r2SCAN predicts that BaCuO2 [I4/mmm] has a largest atomic moment of 0.61 μB, a magnetisation of 0.00 T, a size of the spin polarisation at Fermi level of 0.0 % and a lead of parallel spins over the best other order of -34 meV per magnetic atom.
r²SCAN+U predicts that Cs3NiCl5 [C2/m] has a largest atomic moment of 1.66 μB, a magnetisation of 0.00 T and a lead of parallel spins over the best other order of -7 meV per magnetic atom.